Computed values

[ωB97M-V//r2SCAN+rVV10] 6-coordinate surface site on α-AlF3(01-12), reaction Al* + 3 F* + C2H6(g) → Al vacancy + AlF2(C2H5)(g) + HF(g) at a top Al atom (originally bonded to 6 F), 1.92 nm² slab cell (remark: r2SCAN+rVV10 missed its lab check on which materials etch): energy of the overall reaction per atom removed = 7.32 eV
[RPBE//r2SCAN+rVV10] fluorinated (-111) surface of monoclinic HfO2 with 18.3 F atoms per nm², reaction Hf* + 4 F* + 3 CH3COOH(g) → Hf vacancy + HfF(CH3COO)3(g) + 3 HF(g) at a top Hf atom (originally bonded to 6 F; already out on the surface, 6.3 Å from its lattice site), reconstructed surface, 1.31 nm² cell (remark: r2SCAN+rVV10 missed its lab check on which materials etch; the last uptake includes an O atom's return to its site; the surface has many rebuilt forms, and lower ones may exist; the surface is metastable, as it has a lower form): energy of the overall reaction per atom removed = 1.84 eV
[ωB97M-V//r2SCAN+rVV10] HfF4 surface with (100) orientation, reaction Hf* + 4 F* + 4 CF3COOH(g) → Hf vacancy + Hf(CF3COO)4(g) + 4 HF(g) at a top Hf atom (originally bonded to 6 F), 1.52 nm² slab cell (remark: r2SCAN+rVV10 missed its lab check on which materials etch): energy of the overall reaction per atom removed = 4.21 eV
[ωB97M-V//r2SCAN+rVV10] SnF4 surface with (001) orientation, reaction Sn* + 4 F* + 3 HI(g) → Sn vacancy + SnFI3(g) + 3 HF(g) at a top Sn atom (originally bonded to 6 F), 1.65 nm² slab cell (remark: r2SCAN+rVV10 missed its lab check on which materials etch): energy of the overall reaction per atom removed = 2.29 eV
[r2SCAN+rVV10] fivefold site on the (01-12) surface of GaF3, reaction Ga* + 3 F* + SiH4(g) → Ga vacancy + GaHF2(g) + SiH3F(g) at a top Ga atom (originally bonded to 5 F), 2.01 nm² slab cell (remark: this method missed its lab check on which materials etch): energy of the overall reaction per atom removed = 3.92 eV
[ωB97M-V//r2SCAN+rVV10] fivefold site on the (100) surface of ScF3, reaction Sc* + 3 F* + CH3SH(g) → Sc vacancy + ScF2(SCH3)(g) + HF(g) at a top Sc atom (originally bonded to 5 F), 1.62 nm² slab cell (remark: r2SCAN+rVV10 missed its lab check on which materials etch; includes a rearrangement of the surface; the vacancy's form may be peculiar to r2SCAN+rVV10): energy of the overall reaction per atom removed = 6.41 eV